formula & case & functional & shortest nonbonded distance from adsorbate O to surface Cl [Å] & largest change in C-H bond length on adsorption [Å] & largest change in C-O bond length on adsorption [Å] & largest change in O-H bond length on adsorption [Å] \\
\hline
acetic acid adsorbed on Ge(111), with one Cl on each top Ge atom & coverage 0.80 per nm², intact & r²SCAN+rVV10 & 3.19 & 0.003 & 0.002 & 0.001 \\